GGA-PBEsol predicts that KFeO3 [R3] has a V/N of 13 Å^3/atom.